Calculated properties

## Fe5Co6Al (Immm), (001) surface, 17.9 Å film
hybrid DFT (HSE06) results
mean density of states in a window of roughly ±0.2 eV centred on EF: 0.125 states/eV per atom
spin polarisation near the Fermi level: 98.68 %
max. atomic spin moment ms: 3.342 μB

## Ta6Cr5Mn(001) surface (Immm, #71), 19.4 Å film
DFT-PBEsol results
mean density of states in a window of roughly ±0.2 eV centred on EF: 0.951 states/eV per atom

## WMoCr(100) surface (P4/nmm, #129), 9.1 Å film
DFT-PBEsol results
mean density of states in a window of roughly ±0.2 eV centred on EF: 0.955 states/eV per atom

## FrAgF5 (C2/m), (100) surface, 4.4 Å film
DFT-PBEsol results
mean density of states in a window of roughly ±0.2 eV centred on EF: 0.079 states/eV per atom